First-principles data

| Compound | System | Method | Remark | Result |
|---|---|---|---|---|
| Ru(0001) surface with a monolayer of hydrogen adsorbed at fcc hollow sites | Si atom (bonded to H and 2 Cl, and to 3 Ru of the surface) of intact adsorbed SiCl2, at a coverage of 0.99/nm² | r2SCAN+rVV10 | a bond of the surface opens | internuclear distance of the silicon-hydrogen bond 1.69 Å; internuclear distance of the silicon-chlorine bond 2.07 Å; d_min(Si_ads–Ru_surf) 2.32 Å; maximum Si–Ru bond distance to the substrate 2.97 Å; Δz above the uppermost heavy atom of the adsorbate-free surface 2.1 Å |
| bare silicon (111) in the adatom and rest-atom (2×2) reconstruction | surface Si atom (bonded to H and 3 Si; 1.3 Å below the adsorbate-free surface's top heavy atom) beside reacted acetylacetone (enol) (split into C5H7O2 (on Si) and H (on Si)), at a coverage of 0.65/nm² | r2SCAN+rVV10 | the real surface's full reconstruction is left out; other products may be lower | internuclear distance of the silicon-hydrogen bond 1.49 Å; shortest Si–Si bond length 2.36 Å; max. Si-Si bond distance 2.41 Å |